compound	system	method	remark	result
monoclinic (P21/c) Hf0.5Zr0.5O2 with Ti on 37.5% of the cation sites	stress-free, one quasi-random Ti12Hf10Zr10O64 cell	r2SCAN+rVV10	-	β angle 99.3 degrees; volume/cation 32.72 Å3
HfO$_2$ with the monoclinic P21/c structure, Er acceptors on 12.5% of the cation sublattice, O-site vacancies (3.12%) providing charge compensation	zero external stress, random alloy modelled by one Hf$_{28}$Er$_4$O$_{62}$ SQS	r2SCAN+rVV10	-	β angle 99.0 degrees; volume/cation 34.90 Å3
m-phase Hf$_{0.5}$Zr$_{0.5}$O$_2$ (P21/c) containing indium at 12.5% and tantalum at 12.5% of all cations	zero external stress, random alloy modelled by one Hf$_{12}$Zr$_{12}$In$_4$Ta$_4$O$_{64}$ SQS	r2SCAN+rVV10	-	β angle 98.9 degrees; volume/cation 34.44 Å3
monoclinic (P21/c) HfO2 with Tm on 12.5% of the cation sites and compensating vacancies on 3.12% of the O sites	stress-free, one quasi-random Hf28Tm4O62 cell	r2SCAN+rVV10	-	β angle 99.0 degrees; volume/cation 34.84 Å3
monoclinic (P21/c) ZrO2 with Yb on 12.5% of the cation sites and compensating vacancies on 3.12% of the O sites	stress-free, one quasi-random Zr28Yb4O62 cell	r2SCAN+rVV10	-	β angle 99.0 degrees; volume/cation 35.48 Å3
m-phase Hf$_{0.5}$Zr$_{0.5}$O$_2$ (P21/c) containing scandium at 12.5% and tantalum at 12.5% of all cations	zero external stress, random alloy modelled by one Hf$_{12}$Zr$_{12}$Sc$_4$Ta$_4$O$_{64}$ SQS	r2SCAN+rVV10	-	β angle 99.2 degrees; volume/cation 34.09 Å3
monoclinic (P21/c) ZrO2 with Pb on 3.12% of the cation sites and compensating vacancies on 1.56% of the O sites	stress-free, one quasi-random Zr31PbO63 cell	r2SCAN+rVV10	-	β angle 98.8 degrees; volume/cation 35.08 Å3
P21/c ZrO$_2$ co-doped with 6.25% Al and 6.25% Ga on the cation sublattice, charge-compensated by vacancies on 3.12% of O sites	zero external stress, random alloy modelled by one Zr$_{28}$Al$_2$Ga$_2$O$_{62}$ SQS	r2SCAN+rVV10	-	β angle 99.1 degrees; volume/cation 34.47 Å3
Ge-doped monoclinic ZrO$_2$ (P21/c) with 12.5% of cation sites substituted	zero external stress, random alloy modelled by one Zr$_{28}$Ge$_4$O$_{64}$ SQS	r2SCAN+rVV10	the monoclinic phase is strongly distorted	β angle 96.8 degrees; volume/cation 34.63 Å3
P21/c-phase HfO$_2$ with an uncompensated oxygen-vacancy concentration of 1.56% of oxygen sites	coherent with the polar phase's (001) plane at +2% biaxial strain, in its own energetically preferred orientation, Hf$_{32}$O$_{63}$ simulation cell	r2SCAN+rVV10	-	β angle 99.7 degrees; volume/cation 34.39 Å3; mean of the two in-plane normal stresses (positive in tension) -0.1 GPa
aluminum-doped monoclinic HfO$_2$ (P21/c) with a dopant cation fraction of 12.5%, compensating oxygen vacancies at a site fraction of 3.12% and the dopants filling neighboring cation planes one by one along the polar phase's c direction	no applied stress or strain, modeled with a Hf$_{28}$Al$_4$O$_{62}$ cell	r2SCAN+rVV10	-	β angle 99.7 degrees; volume/cation 33.74 Å3
Hf$_{0.5}$Zr$_{0.5}$O$_2$ with the monoclinic P21/c structure, Gd acceptors on 12.5% of the cation sublattice, O-site vacancies (3.12%) providing charge compensation	zero external stress, random alloy modelled by one Hf$_{14}$Zr$_{14}$Gd$_4$O$_{62}$ SQS	r2SCAN+rVV10	-	β angle 98.8 degrees; volume/cation 35.48 Å3
monoclinic (P21/c) ZrO2 with Mg on 6.25% of the cation sites and compensating vacancies on 3.12% of the O sites	stress-free, one quasi-random Zr30Mg2O62 cell	r2SCAN+rVV10	-	β angle 99.2 degrees; volume/cation 34.93 Å3
monoclinic (P21/c) ZrO2 with Ge on 3.12% of the cation sites and uncompensated vacancies on 3.12% of the O sites	stress-free, one quasi-random Zr31GeO62 cell	r2SCAN+rVV10	-	β angle 99.2 degrees; volume/cation 35.08 Å3
monoclinic (P21/c) ZrO2 with Gd on 12.5% of the cation sites, Ce on 6.25% of the cation sites and compensating vacancies on 3.12% of the O sites	stress-free, one quasi-random Zr26Gd4Ce2O62 cell	r2SCAN+rVV10	-	β angle 98.4 degrees; volume/cation 36.48 Å3
P21/c Hf$_{0.5}$Zr$_{0.5}$O$_2$ co-doped with 3.12% Al and 3.12% Y on the cation sublattice, charge-compensated by vacancies on 1.56% of O sites	zero external stress, random alloy modelled by one Hf$_{15}$Zr$_{15}$AlYO$_{63}$ SQS	r2SCAN+rVV10	-	β angle 99.4 degrees; volume/cation 34.59 Å3
monoclinic (P21/c) ZrO2 with Co on 3.12% of the cation sites and compensating vacancies on 1.56% of the O sites	stress-free, one quasi-random Zr31CoO63 cell	r2SCAN+rVV10	-	β angle 99.3 degrees; volume/cation 35.00 Å3; total magnetic moment of the cell (spin only, ferromagnetic initialization) 3 Bohr magnetons
P21/c Hf$_{0.5}$Zr$_{0.5}$O$_2$ co-doped with 6.25% Al and 6.25% Y on the cation sublattice, charge-compensated by vacancies on 3.12% of O sites	zero external stress, random alloy modelled by one Hf$_{14}$Zr$_{14}$Al$_2$Y$_2$O$_{62}$ SQS	r2SCAN+rVV10	-	β angle 99.3 degrees; volume/cation 34.71 Å3
Si-doped monoclinic ZrO$_2$ (P21/c) with 6.25% of cation sites substituted	epitaxially strained to the (001) plane of the polar phase at +3% biaxial strain, in its own lowest-energy orientation, single Zr$_{30}$Si$_2$O$_{64}$ SQS	r2SCAN+rVV10	-	β angle 100.2 degrees; volume/cation 35.78 Å3; mean of the two in-plane normal stresses (positive in tension) 5.4 GPa
aluminum-doped monoclinic Hf$_{0.5}$Zr$_{0.5}$O$_2$, S.G. P21/c, 6.25% cation-site doping, O-site vacancies 1.56% compensating and 3.12% uncompensated	zero external stress, random alloy modelled by one Hf$_{15}$Zr$_{15}$Al$_2$O$_{61}$ SQS	r2SCAN+rVV10	-	β angle 99.0 degrees; volume/cation 34.15 Å3
monoclinic (P21/c) Hf0.5Zr0.5O2 with uncompensated vacancies on 4.69% of the O sites	stress-free, one quasi-random Hf16Zr16O61 cell	r2SCAN+rVV10	-	β angle 98.9 degrees; volume/cation 34.35 Å3
HfO$_2$ with the monoclinic P21/c structure, Ba acceptors on 9.38% of the cation sublattice, O-site vacancies (4.69%) providing charge compensation	zero external stress, random alloy modelled by one Hf$_{29}$Ba$_3$O$_{61}$ SQS	r2SCAN+rVV10	-	β angle 97.9 degrees; volume/cation 35.23 Å3
monoclinic (P21/c) HfO2 with Sc on 12.5% of the cation sites and compensating vacancies on 3.12% of the O sites	clamped to the polar phase's (001) plane at -2% biaxial strain, in its own lowest orientation, one quasi-random Hf28Sc4O62 cell	r2SCAN+rVV10	-	β angle 98.1 degrees; volume/cation 33.25 Å3; mean of the two in-plane normal stresses (positive in tension) -10.1 GPa
m-phase Hf$_{0.5}$Zr$_{0.5}$O$_2$ (P21/c) containing germanium at 3.12% and titanium at 3.12% of all cations	zero external stress, random alloy modelled by one Hf$_{15}$Zr$_{15}$GeTiO$_{64}$ SQS	r2SCAN+rVV10	-	β angle 99.0 degrees; volume/cation 34.42 Å3